Calculations on O-deficient orthorhombic Pca2_1 ZrO2 with uncompensated vacancies on 1.56% of the O sites ((001) film, 0% biaxial strain, Zr32O63 supercell, uniform switching with O crossing the cation planes via Pbcm) with r2SCAN (remark: not checked against measurements) yield a switching barrier E_b of 136.5 meV per formula unit, an energy difference between the reversed and initial states at fixed dopant positions of 0.0 meV per formula unit and a P_s along c (ΔP/2) of 67.1 μC cm⁻². Calculations on Pca2₁ ZrO2 with 3.12% Zn on cation sites, compensated by vacancies on 1.56% of O sites ((001) epitaxial film, -2% biaxial strain, alloy modeled by one Zr31ZnO63 SQS, polarization reversal of 32 formula units along the lowest path found without constraints) with HSE06 on r2SCAN+rVV10 geometries (remark: not checked against measurements; the path passes a structure below both polar states) yield a switching barrier E_b of 29.9 meV per formula unit. Calculations on wurtzite GaN with Mg on 25% of the cation sites and Mo on 8.33% of the cation sites (stress-free, one quasi-random Ga32Mg12Mo4N48 cell, lowest unconstrained path found for polarization reversal in 48 formula units) with r2SCAN (remark: not checked against measurements) yield a switching barrier E_b of 84.0 meV per formula unit. With LDA, we obtain for wurtzite AlN doped with 33.3% Y on the cation sites ((0001) epitaxial film, +2% biaxial strain, alloy modeled by one Al32Y16N48 SQS, polarization reversal of 48 formula units along the lowest path found without constraints) (remark: not checked against measurements) a switching barrier E_b of 39.0 meV per formula unit. With r2SCAN+rVV10, we obtain for wurtzite ZnS doped with 16.7% Cd on the cation sites (zero external stress, single Zn40Cd8S48 SQS cell, lowest-lying free (unconstrained) switching path found, 48-f.u. cell) (remark: not checked against measurements) a switching barrier E_b of 83.2 meV per formula unit. Calculations on O-deficient orthorhombic Pca2_1 ZrO2 with uncompensated vacancies on 3.12% of the O sites ((001) film at -2% biaxial strain, Zr32O62 cell, lowest unconstrained path found for polarization reversal in 32 formula units) with PBEsol (remark: not checked against measurements; the path passes a structure below both polar states; a path that begins at a vacancy wasn't tried) yield a switching barrier E_b of 27.4 meV per formula unit. With HSE06 on r2SCAN+rVV10 geometries, we obtain for wurtzite AlN with Ga on 8.33% of the cation sites and Lu on 8.33% of the cation sites (stress-free, one quasi-random Al40Ga4Lu4N48 cell, uniform polarization reversal through the layered hexagonal structure) (remark: not checked against measurements) a switching barrier E_b of 234.8 meV per formula unit. Calculations on wurtzite AlN co-doped with Ca (16.7% of cation sites) and Zr (16.7% of cation sites) ((0001) epitaxial film, +1% biaxial strain, alloy modeled by one Al32Ca8Zr8N48 SQS, polarization reversal of 48 formula units along the lowest path found without constraints) with HSE06 on r2SCAN+rVV10 geometries (remark: not checked against measurements) yield a switching barrier E_b of 40.1 meV per formula unit. Calculations on wurtzite AlN co-doped with Zn (16.7% of cation sites) and Ti (16.7% of cation sites) ((0001) epitaxial film, -2% biaxial strain, alloy modeled by one Al32Zn8Ti8N48 SQS, polarization reversal of 48 formula units along the lowest path found without constraints) with LDA (remark: not checked against measurements) yield a switching barrier E_b of 95.0 meV per formula unit. Calculations on polar orthorhombic ZrO2 (Pca2₁) with N on 3.12% of anion sites, charge-compensated by vacancies on 1.56% of O sites ((001)-oriented film under +2% in-plane biaxial strain, Zr32O61N2 cell, homogeneous polarization reversal in which the polar layers become spacers and the spacers become polar) with r2SCAN+rVV10 (remark: not checked against measurements; the path passes a structure below both polar states) yield a switching barrier E_b of 28.1 meV per formula unit. With LDA, we obtain for Pca2₁ Hf0.5Zr0.5O2 with 6.25% Ba on cation sites, compensated by vacancies on 3.12% of O sites ((001) epitaxial film, 0% biaxial strain, alloy modeled by one Hf15Zr15Ba2O62 SQS, polarization reversal of 32 formula units along the lowest path found without constraints) (remark: not checked against measurements) a switching barrier E_b of 23.5 meV per formula unit. With r2SCAN+rVV10, we obtain for Pca2₁ ZrO2 with 3.12% Be on cation sites, compensated by vacancies on 1.56% of O sites ((001)-oriented film at -2% epitaxial strain, biaxial, one Zr31BeO63 special quasirandom structure, uniform switching through the Pbcm phase, oxygen ions passing through the cation planes) (remark: not checked against measurements) a switching barrier E_b of 120.9 meV per formula unit, an energy difference between the reversed and initial states at fixed dopant positions of 11.1 meV per formula unit and a P_s along c (ΔP/2) of 68.6 μC cm⁻². With r2SCAN, we obtain for wurtzite GaN co-doped with Zn (8.33% of cation sites) and Ti (8.33% of cation sites) ((0001) epitaxial film, -2% biaxial strain, alloy modeled by one Ga40Zn4Ti4N48 SQS, polarization reversal of 48 formula units along the lowest path found without constraints) (remark: not checked against measurements) a switching barrier E_b of 109.3 meV per formula unit. With HSE06 on r2SCAN+rVV10 geometries, we obtain for Pca2_1 Hf0.5Zr0.5O2:La with 6.25% La on the cation sublattice and 1.56% compensating plus 1.56% uncompensated V_O on the O sublattice (no applied stress, one quasirandom Hf15Zr15La2O62 supercell, single-domain homogeneous reversal, Pbcm-mediated, O crossing from one side of the cation planes to the other) (remark: not checked against measurements; an electronic state is unsure) a switching barrier E_b of 160.5 meV per formula unit. With LDA, we obtain for wurtzite GaN co-doped with Ca (8.33% of cation sites) and Si (8.33% of cation sites) ((0001) epitaxial film, 0% biaxial strain, alloy modeled by one Ga40Ca4Si4N48 SQS, polarization reversal of 48 formula units along the lowest path found without constraints) (remark: not checked against measurements) a switching barrier E_b of 99.5 meV per formula unit. With LDA, we obtain for Sn-doped polar orthorhombic ZrO2 (Pca2₁) with Sn on 6.25% of cation sites ((111)-oriented film at 0% epitaxial strain, biaxial, one Zr30Sn2O64 special quasirandom structure, uniform switching through the Pbcm phase, oxygen ions passing through the cation planes) (remark: not checked against measurements) a switching barrier E_b of 136.0 meV per formula unit, an energy difference between the reversed and initial states at fixed dopant positions of 0.2 meV per formula unit and a P_s along c (ΔP/2) of 67.6 μC cm⁻². Calculations on wurtzite Zn0.67Mg0.33O doped with 8.33% Ca on the cation sites (zero stress, single Zn28Mg16Ca4O48 SQS, homogeneous polarization switching via the nonpolar h-BN-like phase) with r2SCAN+rVV10 (remark: not checked against measurements) yield a switching barrier E_b of 40.5 meV per formula unit, an energy difference between the reversed and initial states at fixed dopant positions of 0.2 meV per formula unit and a P_s along c (ΔP/2) of 77.3 μC cm⁻². Calculations on wurtzite AlN co-doped with Zn (8.33% of cation sites) and Zr (8.33% of cation sites) (ε = +2% (biaxial), (0001) film, Al40Zn4Zr4N48 SQS supercell, collective wurtzite-to-wurtzite inversion via the layered-hexagonal geometry) with HSE06 on r2SCAN+rVV10 geometries (remark: not checked against measurements) yield a switching barrier E_b of 228.3 meV per formula unit. Calculations on wurtzite AlN co-doped with Zn (4.17% of cation sites) and Ge (4.17% of cation sites) (zero external stress, single Al44Zn2Ge2N48 SQS cell, lowest-lying free (unconstrained) switching path found, 48-f.u. cell) with r2SCAN (remark: not checked against measurements) yield a switching barrier E_b of 90.3 meV per formula unit. Calculations on wurtzite BeO doped with 25% Mg on the cation sites (zero external stress, single Be36Mg12O48 SQS cell, lowest-lying free (unconstrained) switching path found, 48-f.u. cell) with LDA (remark: not checked against measurements) yield a switching barrier E_b of 45.4 meV per formula unit. With PBEsol, we obtain for polar o-ZrO2 co-doped on the cation sublattice with Ge (3.12%) and Ti (3.12%) (zero external stress, single Zr30GeTiO64 SQS cell, lowest-lying free (unconstrained) switching path found, 32-f.u. cell) (remark: not checked against measurements) a switching barrier E_b of 15.2 meV per formula unit. With PBEsol, we obtain for Pca2₁ HfO2 with 6.25% Y on cation sites, compensated by vacancies on 1.56% of O sites ((001) thin film, in-plane biaxial strain -1%, one Hf30Y2O63 quasirandom supercell, homogeneous ferroelectric switching with the path passing through the tetragonal polymorph) (remark: not checked against measurements) a switching barrier E_b of 64.0 meV per formula unit, an energy difference between the reversed and initial states at fixed dopant positions of 17.1 meV per formula unit and a P_s along c (ΔP/2) of 52.2 μC cm⁻². Calculations on Ce-doped polar orthorhombic HfO2 (Pca2₁) with Ce on 12.5% of cation sites ((001) epitaxial film, -2% biaxial strain, alloy modeled by one Hf28Ce4O64 SQS, polarization reversal of 32 formula units along the lowest path found without constraints) with r2SCAN+rVV10 (remark: not checked against measurements) yield a switching barrier E_b of 43.5 meV per formula unit. Calculations on Al,Gd-codoped polar orthorhombic (Pca2_1) Hf0.5Zr0.5O2 with Al on 3.12% and Gd on 3.12% of the cation sites and compensating vacancies on 1.56% of the O sites (no applied stress, one quasirandom Hf15Zr15AlGdO63 supercell, single-domain homogeneous reversal, Pbcm-mediated, O crossing from one side of the cation planes to the other) with r2SCAN (remark: not checked against measurements) yield a switching barrier E_b of 145.4 meV per formula unit, an energy difference between the reversed and initial states at fixed dopant positions of -0.3 meV per formula unit and a P_s along c (ΔP/2) of 71.6 μC cm⁻². Calculations on wurtzite AlN co-doped with Ca (8.33% of cation sites) and Hf (8.33% of cation sites) (ε = +3% (biaxial), (0001) film, Al40Ca4Hf4N48 SQS supercell, collective wurtzite-to-wurtzite inversion via the layered-hexagonal geometry) with LDA (remark: not checked against measurements) yield a switching barrier E_b of 139.9 meV per formula unit, an energy difference between the reversed and initial states at fixed dopant positions of 8.9 meV per formula unit and a P_s along c (ΔP/2) of 104.2 μC cm⁻². Calculations on Sc/H co-substituted polar orthorhombic ZrO2, Sc at 3.12% of the cation sublattice and H at 1.56% of the anion sublattice (zero external stress, single Zr31ScO63H SQS cell, lowest-lying free (unconstrained) switching path found, 32-f.u. cell) with HSE06 on r2SCAN+rVV10 geometries (remark: not checked against measurements; its saddle is one of uniform reversal) yield a switching barrier E_b of 39.8 meV per formula unit. Calculations on wurtzite GaN co-doped with Zn (16.7% of cation sites) and Zr (16.7% of cation sites) ((0001) epitaxial film, -2% biaxial strain, alloy modeled by one Ga32Zn8Zr8N48 SQS, polarization reversal of 48 formula units along the lowest path found without constraints) with r2SCAN (remark: not checked against measurements) yield a switching barrier E_b of 96.5 meV per formula unit. Calculations on Pca2_1 HfO2:La with 6.25% La on the cation sublattice and 1.56% compensating plus 1.56% uncompensated V_O on the O sublattice (fully relaxed at zero stress, one Hf30La2O62 special quasirandom structure, uniform switching path that exchanges the polar and spacer layers) with LDA (remark: not checked against measurements; an electronic state is unsure) yield a switching barrier E_b of 76.4 meV per formula unit and an energy difference between the reversed and initial states at fixed dopant positions of 31.7 meV per formula unit. With LDA, we obtain for polar orthorhombic (Pca21) ZrO2 with N on 1.56% of the anion sites and Cl on 1.56% of the anion sites (stress-free, Zr32O62NCl cell, lowest unconstrained path found for polarization reversal in 32 formula units) (remark: not checked against measurements) a switching barrier E_b of 33.2 meV per formula unit. With r2SCAN+rVV10, we obtain for wurtzite Al0.75Sc0.25N co-doped with Mg (8.33% of cation sites) and Zr (8.33% of cation sites) (zero external stress, single Al28Sc12Zr4Mg4N48 SQS cell, lowest-lying free (unconstrained) switching path found, 48-f.u. cell) (remark: not checked against measurements) a switching barrier E_b of 47.5 meV per formula unit. Calculations on polar orthorhombic (Pca21) HfO2 with Y on 12.5% of the cation sites and compensating vacancies on 3.12% of the O sites ((111) film at 0% biaxial strain, one quasi-random Hf28Y4O62 cell, uniform polarization reversal with oxygen crossing the cation planes, through Pbcm) with r2SCAN (remark: not checked against measurements) yield a switching barrier E_b of 192.7 meV per formula unit, an energy difference between the reversed and initial states at fixed dopant positions of 22.4 meV per formula unit and a P_s along c (ΔP/2) of 70.5 μC cm⁻². With HSE06 on r2SCAN+rVV10 geometries, we obtain for polar o-HfO2 co-doped on the cation sublattice with Y (6.25%) and V (6.25%) (unstressed, one Hf28Y2V2O64 SQS, uniform polarization inversion, polar → tetragonal → reversed polar) (remark: not checked against measurements; the tetragonal structure is distorted) a switching barrier E_b of 17.1 meV per formula unit.